When Cr4Al13Si4 in F-43m is calculated with DFT (r2SCAN), the modulus of rigidity is 81 GPa and the modulus of elasticity is 198 GPa.